First-principles data

We ran GGA-PBE on CuInSn [I4mm, #107] and found that its formation energy is 0.14 eV/atom. When Y<sub>3</sub>Sc<sub>4</sub>N<sub>7</sub> [R-3m, #166] (R-3m chemical order, 14% hetero-pairs) is calculated with TPSS (remark: doubtful: it includes the strain energy of another functional's geometry), the formation energy is -1.89 eV/atom. When Zr<sub>2</sub>P<sub>3</sub>I<sub>3</sub> [Pm, #6] is calculated with RPBE (remark: doubtful: it includes the strain energy of another functional's geometry), the formation energy is -0.44 eV/atom. We ran GGA-PBEsol on Hf<sub>2</sub>SiGeO<sub>8</sub> [Pmmm, #47] and found that its formation energy is -2.79 eV/atom. When In2NSb [P-4m2] is calculated with GGA-PBE, the formation energy is 0.31 eV/atom. When Ta<sub>2</sub>WZrSi<sub>4</sub> [Pmm2, #25] is calculated with r²SCAN, the formation energy is -0.21 eV/atom. We ran PET-OMAD-S (machine-learned potential) on Al<sub>2</sub>NAs [P-4m2, #115] and found that its formation energy is -0.61 eV/atom. We ran LDA on WMo<sub>3</sub>S<sub>8</sub> [Imm2, #44] (remark: doubtful: it includes the strain energy of another functional's geometry) and found that its formation energy is -1.18 eV/atom. We ran GGA-PBEsol on CdCo<sub>2</sub>SnO<sub>6</sub> [R3, #146] and found that its formation energy is -1.21 eV/atom. When RuMo<sub>3</sub>Si<sub>8</sub> [Cmmm, #65] is calculated with PET-OMat-S (machine-learned potential), the formation energy is -0.19 eV/atom. We ran PET-OMat-S (machine-learned potential) on CrMnP [P4/nmm] and found that its formation energy is -0.46 eV/atom. When MoSiC2 [P3m1] is calculated with PET-MAD-S 1.6 (machine-learned potential), the formation energy is 0.24 eV/atom. When InGa2PSb2 [I-4m2] is calculated with GGA-PBEsol, the formation energy is -0.10 eV/atom. We ran GGA-PBE on TiCu<sub>2</sub>Al [P4mm, #99] and found that its formation energy is -0.20 eV/atom. We ran TPSS on Heusler Rh<sub>2</sub>MnSn [Fm-3m, #225] and found that its formation energy is -0.49 eV/atom. When CrCoBr<sub>4</sub> [Cmmm, #65] is calculated with GGA-PBE (remark: doubtful: it includes the strain energy of another functional's geometry), the formation energy is -0.52 eV/atom. We ran rSCAN on Ru5Ir [R32] (remark: doubtful: it includes the strain energy of another functional's geometry) and found that its formation energy is -0.04 eV/atom. We ran PET-OMat-S (machine-learned potential) on SnC8Si [P1] (P1 order with 80% unlike pairs) and found that its formation energy is 0.76 eV/atom. We ran LDA on TiReS<sub>4</sub> [P-6m2, #187] (remark: doubtful: it includes the strain energy of another functional's geometry) and found that its formation energy is -0.92 eV/atom. We ran GGA-PBEsol on CHf<sub>3</sub>O<sub>8</sub> [R3m, #160] (remark: doubtful) and found that its formation energy is -2.57 eV/atom. When Cd<sub>5</sub>SSe<sub>2</sub>Te<sub>2</sub> [R3m, #160] is calculated with PET-OMAD-S (machine-learned potential), the formation energy is -0.48 eV/atom. We ran GGA-PBE on HgGa2S4 [P-42m] and found that its formation energy is -0.54 eV/atom. When Ir2Ni2GeSi3 [Pm] is calculated with PET-OMat-S (machine-learned potential), the formation energy is -0.51 eV/atom. When Hf2Zr2C3N [R3m] is calculated with LDA (remark: doubtful: it includes the strain energy of another functional's geometry), the formation energy is -1.40 eV/atom. When Ni<sub>3</sub>Ag<sub>3</sub>Sn<sub>2</sub> [Pmm2, #25] is calculated with LDA (remark: doubtful: it includes the strain energy of another functional's geometry), the formation energy is 0.01 eV/atom. We ran SevenNet-0 (machine-learned potential) on Hf<sub>3</sub>SiO<sub>8</sub> [I-42m, #121] and found that its formation energy is -3.35 eV/atom. We ran r²SCAN on LaLuCO [R3m] and found that its formation energy is -1.81 eV/atom. We ran r²SCAN on Co7AuIn4 [P2/m] and found that its formation energy is 0.20 eV/atom. We ran PW91 on YRu<sub>3</sub>AlSi [P6<sub>3</sub>/mmc, #194] (remark: doubtful: it includes the strain energy of another functional's geometry) and found that its formation energy is -0.51 eV/atom. When Li8SrCaB4O12 [P2/m] is calculated with MACE-MPA-0 (machine-learned potential), the formation energy is -2.57 eV/atom. When Sc<sub>2</sub>VIr<sub>5</sub>B<sub>2</sub> [P4/mbm, #127] is calculated with GGA-PBE, the formation energy is -0.77 eV/atom. Experimentally, NbN (phase not stated) has a formation enthalpy of -237.7 kJ/mol (298 K). We ran GGA-PBEsol on delta′-NbN and found that its formation energy is -1.36 eV/atom.